CdMg₅Te₆ (P3m1)
functional: HSE06
theoretical band gap: 2.56 eV

SnHf2SSe5 (Cm)
functional: HSE06+D3(BJ)
theoretical band gap: 1.05 eV